With GGA-PBEsol, we obtain for CuNi₂ (P3̄m1) a volumetric mass density of 9.374 g/cm³, a ⟨dNN⟩ of 2.456 Å, a lattice parameter along the a axis of 2.463 Å, a c-axis lattice parameter of 24.41 Å and an average distance from the Ni site to its 12 nearest neighbors of 2.466 Å.

Calculations on Fe2PtPd3Ni2 (Pmm2) with EAM (force field) (remark: without LO-TO splitting) yield a maximum zone-center phonon frequency (no LO-TO splitting) of 249 cm-1.

Calculations on Si-III with PET-MAD-S 1.6 (machine-learned potential) yield a Voigt–Reuss–Hill shear modulus of 64.39 GPa, a Hill-averaged Young's modulus of 154.5 GPa, a total energy with respect to the Cmcm structure of 70.97 meV/atom, an isotropic Poisson ratio (VRH) of 0.200, an empirically estimated Vickers hardness of 9.722 GPa and a polycrystalline longitudinal sound velocity of 8.217 km/s. In the lab, Si (Fd-3m) shows a shear modulus of 66.6 GPa (isotropic aggregate from single-crystal elastic constants), a Young's modulus of 161 GPa (polycrystal, approximate value), a microindentation hardness of 1150 kgf/mm² and a longitudinal speed of sound of 8429 m/s. In the lab, Si (diamond, Fd-3m) shows a Poisson's ratio of 0.22 (single crystal).

Calculations on ordered ZrS₁.₈Se₀.₂ (P3m1) with MACE-MPA-0+D3(BJ) (machine-learned potential) yield a bulk modulus B of 45 GPa.

Calculations on ordered Sn₀.₅Ge₀.₂₅Si₀.₂₅O₂ (C2/m) with mBJ yield a mh* (harmonic average over directions) of 1.824 m_0.

Calculations on a nanosheet of CdI₂ with PBE+D3(BJ) yield a theoretical energy gap of 2.43 eV.

Calculations on Al4HfZrC5 (R3m) (at 6 GPa) with GGA-PBE yield a mean density of states in a window of roughly ±0.4 eV centred on EF of 0.152 states/eV per atom.

With GGA-PBEsol, we obtain for ordered Sn₀.₅Si₀.₅O₂ (P2) (under biaxial strain of +2% in the (001) plane) a longest O–neighbour distance in the first coordination sphere of 1.939 Å and a strain perpendicular to the (001) plane of -0.918 %.

With GGA-PBE, we obtain for Pt₃IrSi₄ (I4mm) an E_form of -0.62 eV/atom.

Calculations on Al₂Co₄NbTi (Pmm2) with GGA-PBEsol yield a volume of 12.5 Å³ per atom.

Calculations on ordered WS₁.₇₅Se₀.₂₅ (Cm) with GFN1-xTB (tight binding) (remark: doubtful) yield a me* of 0.63 m_0.

Calculations on W3MoS2Se6 (Pm) (-1.5% uniaxial strain along [010]) with GFN1-xTB (tight binding) yield an elastic strain energy of 2.276 meV/atom and a longitudinal stress in uniaxial tension (+) or compression (−) of -2.693 GPa.

Calculations on AlY₂ScO₆ (R3) with MACE-MPA-0 (machine-learned potential) yield a volume of 12.4 Å³ per atom.

With r²SCAN, we obtain for NbTiZrN₃ (Imm2) (under biaxial strain of +0.8% in the (001) plane) a mean density of states in a window of roughly ±0.2 eV centred on EF of 0.397 states/eV per atom.

With GGA-PBE, we obtain for Pt3Cd3In2 (Pmm2) a mean density of states in a window of roughly ±0.2 eV centred on EF of 0.421 states/eV per atom.

With SevenNet-l3i5 (machine-learned potential), we obtain for V₂CuAuSe₄ (P6̄m2) (at a pressure of 5 GPa) a volume of 17.9 Å³ per atom.